formula	symmetry	theory	magnetic moment per atom [Bohr magnetons per atom]
LaY₂Al₂	P4/mbm	r2SCAN	0.00